At the DFT-r2SCAN level, FeFrF₆ (No. 166) (at the lattice parameters of FrRuF₆) shows a magnetization M of 0.38 μB per atom.

According to r2SCAN+SOC, Be₃Fe (No. 123) (+1.6% strain along the [110] axis, no transverse cell relaxation) (remark: not the ground state) has a magnetization M of 0.00 μB per atom.

At the DFT-PBEsol level, PtPdCr₆N₂ (No. 225) (under +4.5% shear between [001] and [110]) (remark: doubtful: two programs disagree under PBEsol) shows a magnetization M of 0.15 μB per atom.

At the DFT (LDA) level, hexagonal FeInO₃ (at 6 gigapascals) (remark: not the ground state) shows a magnetization M of 0.53 μB per atom.

According to DFT-r2SCAN, BiMn₂S (No. 166) has a magnetization M of 2.24 μB per atom.

According to DFT (LDA), AlSn₂Mn₃ (No. 65) (remark: not the ground state) has a magnetization M of 1.46 μB per atom.

According to DFT-r2SCAN, IrVO₄ (No. 65) has a magnetization M of 0.11 μB per atom.

According to DFT-r2SCAN, GdSiO (No. 12) has a magnetization M of 0.00 μB per atom.